a film of I4/mcm Ta5Si3 (101) on P-3m1 Cs2PtC2 (10-10) was studied in r²SCAN+rVV10 (remark: this method failed a lab check: work of separation), where its ideal work of separation equals 1.17 J/m².
Within r²SCAN+rVV10, a film of Pnma Cr3C (011) on P6_3/mmc NiSb (10-10) is found to have an ideal work of separation of 3.04 J/m², a shortest nearest-neighbour distance across the interface of 2.48 angstrom and a junction contact potential of -0.51 eV.
the interface between Al (111) and Hf-terminated SrHfO3 (101) was studied in r²SCAN+rVV10 (remark: this method failed its lab check), where its ideal work of separation equals 1.25 J/m², its effective work of adhesion min(W_sep, 2γ_metal) equals 1.25 J/m² and its contact angle θ equals 78 degrees.
the interface between CuPd (110) and N-terminated Ta2N (11−21) was studied in r²SCAN+rVV10 (remark: this method failed its lab check), where its ideal work of separation equals 2.67 J/m², its effective work of adhesion min(W_sep, 2γ_metal) equals 2.67 J/m² and its contact angle θ equals 68 degrees.